First-principles data

Q: What does r2SCAN give for a neutral manganese self-interstitial in Na2MnSiO4 (space group Pc) (32-atom cell)?
A: The maximum host-atom displacement is 1.448 Å.